Calculated properties

| compound | case | theory | remark | result |
|---|---|---|---|---|
| CH3OH on the Ru(10-15) surface at a 2,3-dimethyl-1,3-butadiene precoverage of 1.2 molecules nm⁻² | 1.69 nm² cell, dmbd: 2,3-dimethylbutadiene | optB88-vdW//rev-vdW-DF2 | the same calculation in rev-vdW-DF2 missed its lab check on clean surfaces | E_ad (negative = bound) -0.99 eV |
| CH3CH(CH3)OH adsorbed on Mo(110) precovered with 1.8 CH2CHCHCH2 per nm² | 1.12 nm² cell | rev-vdW-DF2 | this method missed its lab check on clean surfaces; the layer has a lower arrangement that the search missed | E_ad (negative = bound) -0.80 eV; ΔΔE_ads vs. clean surface (positive = weaker binding) 0.23 eV |